tetragonal GeLi2RaSe4 (space group I-42m, no. 121) (uniaxial strain ε = -1.6% along [100]) was studied in HSE, where its cell volume per atom equals 26.6 Å³/atom.